First-principles data

| crystal | space group | case | theory | remark | result |
|---|---|---|---|---|---|
| CoSF | P3m1 | - | r²SCAN+rVV10 | - | cell volume per atom 13.5 Å³/atom |
| SrIn2O4 (strontium indium oxide) | P21/m | - | r²SCAN+D3(BJ) | doubtful: it includes the strain energy of another functional's geometry | E_form -2.23 eV/atom |
| intermetallic SrMg2Y | Fm-3m | - | r2SCAN meta-GGA | - | room-temperature resistivity 29.1 micro-ohm cm |
| ZrTi2Co6Ge3 (zirconium titanium cobalt germanide) | Immm | - | r²SCAN+rVV10 | - | DOS near E_F (about ±0.4 eV) 0.212 states/eV per atom; spin polarization ratio near the Fermi energy 91.11 %; highest spin magnetic moment among all atomic sites 1.195 Bohr magnetons; formation energy referenced to the Fm-3m phases of TiCo2Ge and ZrCo2Ge 10.81 meV per atom |
| Ga3N2Sb | Cm | - | DFT (PBEsol) | - | DOS near E_F (about ±0.4 eV) 0.196 states/eV per atom |
| SrLu2Se4 | Fd-3m | - | MACE-MPA-0 (machine-learned potential) | - | G_H 8.05 GPa; VRH Young's modulus 22.89 GPa; elastic stiffness c11 51.54 GPa; elastic stiffness c12 47.44 GPa; elastic stiffness c44 18.16 GPa; VRH Poisson's ratio 0.422 |
| intermetallic MgCa2Pt2 | Immm | - | PET-OMat-S (machine-learned potential) | - | E_form -0.88 eV/atom |
| Mg2CdHg4S7 (magnesium cadmium mercury sulfide) | R3m | under biaxial strain of +1% in the (0001) plane | AM05 | - | cell volume per atom 25.3 Å³/atom |